CuSrSF in P4/nmm, #129 by r2SCAN → percent a-axis strain at 1% volumetric strain 0.30, percent c-axis strain at 1% volumetric strain 0.40
WZn3N4 in I-42m, #121 by r2SCAN → percent a-axis strain at 1% volumetric strain 0.33, percent c-axis strain at 1% volumetric strain 0.33
MgCaBaSbAs in Cmc21, #36 by r2SCAN+rVV10 → percent a-axis strain at 1% volumetric strain 0.27, percent change in lattice parameter b per 1% change in volume 0.32, percent c-axis strain at 1% volumetric strain 0.40
ZrMoGe in Pnma by r2SCAN → percent a-axis strain at 1% volumetric strain 0.30, percent change in lattice parameter b per 1% change in volume 0.41, percent c-axis strain at 1% volumetric strain 0.29
α-Bi2O5Se in Aem2, #39 by r2SCAN+rVV10 → percent a-axis strain at 1% volumetric strain 0.48, percent change in lattice parameter b per 1% change in volume 0.31, percent c-axis strain at 1% volumetric strain 0.22
Zr2Sb in I4/mmm by r2SCAN → percent a-axis strain at 1% volumetric strain 0.37, percent c-axis strain at 1% volumetric strain 0.27
Ga6Fe6Y in Immm, #71 by r2SCAN → percent a-axis strain at 1% volumetric strain 0.32, percent change in lattice parameter b per 1% change in volume 0.34, percent c-axis strain at 1% volumetric strain 0.34
Ba2SrIrO6 in C2/m by r2SCAN → percent a-axis strain at 1% volumetric strain 0.32, percent change in lattice parameter b per 1% change in volume 0.35, percent c-axis strain at 1% volumetric strain 0.29
η-Ta2N3 in Pnma by r2SCAN → percent a-axis strain at 1% volumetric strain 0.27, percent change in lattice parameter b per 1% change in volume 0.30, percent c-axis strain at 1% volumetric strain 0.43
Mo2CaO7 in P21, #4 by r2SCAN → percent a-axis strain at 1% volumetric strain 0.24, percent change in lattice parameter b per 1% change in volume 0.43, percent c-axis strain at 1% volumetric strain 0.38
β-Ge3N4 by r2SCAN → percent a-axis strain at 1% volumetric strain 0.35, percent c-axis strain at 1% volumetric strain 0.30
MnLa2BaS5 in I4/mcm, #140 by r2SCAN → percent a-axis strain at 1% volumetric strain 0.33, percent c-axis strain at 1% volumetric strain 0.34
Si3C in P-4m2 by r2SCAN → percent a-axis strain at 1% volumetric strain 0.36, percent c-axis strain at 1% volumetric strain 0.28
MoY6O12 in R-3, #148 by r2SCAN → percent a-axis strain at 1% volumetric strain 0.33, percent c-axis strain at 1% volumetric strain 0.33
C14 Ru2Y by r2SCAN (remark: In frozen waves, with the same functional and other k-points, the mode nearest to the one at 4i cm⁻¹ lies at 15, so that frequency is doubtful) → percent a-axis strain at 1% volumetric strain 0.29, percent c-axis strain at 1% volumetric strain 0.42
NaHSeO4 in P21/c, #14 by r2SCAN → percent a-axis strain at 1% volumetric strain 0.30, percent change in lattice parameter b per 1% change in volume 0.35, percent c-axis strain at 1% volumetric strain 0.37
A-type Y2O3 in P-3m1, #164 by r2SCAN → percent a-axis strain at 1% volumetric strain 0.23, percent c-axis strain at 1% volumetric strain 0.55
Be5Sc in P6/mmm, #191 by r2SCAN → percent a-axis strain at 1% volumetric strain 0.34, percent c-axis strain at 1% volumetric strain 0.33
RhNiP in P4/nmm, #129 by r2SCAN → percent a-axis strain at 1% volumetric strain 0.41, percent c-axis strain at 1% volumetric strain 0.18
NiO2 in R-3m, #166 by r2SCAN+U+rVV10 → percent a-axis strain at 1% volumetric strain 0.05, percent c-axis strain at 1% volumetric strain 0.89
orthorhombic perovskite CdKF3 by r2SCAN → percent a-axis strain at 1% volumetric strain 0.28, percent change in lattice parameter b per 1% change in volume 0.35, percent c-axis strain at 1% volumetric strain 0.37
Cu4CaP2 in P42/mnm, #136 by r2SCAN → percent a-axis strain at 1% volumetric strain 0.35, percent c-axis strain at 1% volumetric strain 0.30
α-WSnO4 by r2SCAN → percent a-axis strain at 1% volumetric strain 0.37, percent change in lattice parameter b per 1% change in volume 0.24, percent c-axis strain at 1% volumetric strain 0.39
RuAg3F8 in C222, #21 by r2SCAN → percent a-axis strain at 1% volumetric strain 0.85, percent change in lattice parameter b per 1% change in volume 0.15, percent c-axis strain at 1% volumetric strain 0.00
Th3Ge2 in P4/mbm, #127 by r2SCAN → percent a-axis strain at 1% volumetric strain 0.33, percent c-axis strain at 1% volumetric strain 0.34
GaIn3O6 in R-3, #148 by r2SCAN → percent a-axis strain at 1% volumetric strain 0.30, percent c-axis strain at 1% volumetric strain 0.40
monoclinic Fe3Se4 by r2SCAN+rVV10 → percent a-axis strain at 1% volumetric strain 0.50, percent change in lattice parameter b per 1% change in volume 0.22, percent c-axis strain at 1% volumetric strain 0.44
TiCu4S4 in I-42m, #121 by r2SCAN → percent a-axis strain at 1% volumetric strain 0.31, percent c-axis strain at 1% volumetric strain 0.37
BaSF in C2/m, #12 by r2SCAN → percent a-axis strain at 1% volumetric strain 0.28, percent change in lattice parameter b per 1% change in volume 0.27, percent c-axis strain at 1% volumetric strain 0.41
Os2SrP2 in I4/mmm, #139 by r2SCAN → percent a-axis strain at 1% volumetric strain 0.10, percent c-axis strain at 1% volumetric strain 0.80
CaMgPt in Pnma by r2SCAN → percent a-axis strain at 1% volumetric strain 0.35, percent change in lattice parameter b per 1% change in volume 0.32, percent c-axis strain at 1% volumetric strain 0.32
thortveitite-type In2Si2O7 by r2SCAN → percent a-axis strain at 1% volumetric strain 0.28, percent change in lattice parameter b per 1% change in volume 0.43, percent c-axis strain at 1% volumetric strain 0.33